Computed values

Q: What does r²SCAN give for ordered MgGa0.5Al0.5 (C2/m, monoclinic)?
A: The elastic constant C46 is -1.3 GPa.